formula  symmetry  case  method  remark  result  experiment
NiAs-type chromium monotelluride  P6₃/mmc  -  DFT-PBE  -  mean density of states in a window of roughly ±0.4 eV centred on EF 0.583 states/eV per atom; spin polarization near the Fermi level 48.04 %; maximum site-projected spin moment 3.361 Bohr magnetons  ordered moment 2.45 μB (NiAs type, for Cr)
As₂GaIn₂Sb  Imm2  -  DFT-r2SCAN  -  calculated E_gap 0.16 eV  -
ordered InSe₀.₅S₀.₅  Pmn2₁  (100) surface, 4.1 Å slab  DFT-PBE  -  ionization energy 5.60 eV  -
Mg2Si  Fm-3m  neutral Mg-on-Si antisite, 24-atom cell, Si-rich  PET-OMat-S (machine-learned potential)  -  energy of formation 2.54 eV  -
MgSiAs2  P3m1  -  DFT-PBEsol  -  single-crystal elastic constant C13 34.71 GPa; single-crystal elastic constant C33 112.6 GPa; single-crystal elastic constant C44 13.80 GPa; VRH Poisson's ratio 0.405; speed of sound (longitudinal, polycrystalline) 4.408 km s⁻¹; speed of sound (shear waves, polycrystal) 1.764 km s⁻¹  -
ordered Hf₀.₅Zr₀.₅S₀.₅Se₁.₅  Pm  2D sheet, 1L  HSE06@PBE  -  ionization energy 6.09 eV  -
BiNa  P4/mmm  (101) surface, 8.5 Å slab  DFT-PBE  -  mean density of states in a window of roughly ±0.2 eV centred on EF 0.391 states/eV per atom  -
alpha-iron trifluoride  -  oxygen at the fluorine position (O_F), 1/24 substitution  DFT (LDA)  not the ground state; doubtful: the moment doesn't fit the electron count, so bands are partly filled on this k-mesh  net spin magnetization integrated over the cell 38.84 Bohr magnetons; maximum site-projected spin moment 4.325 Bohr magnetons  -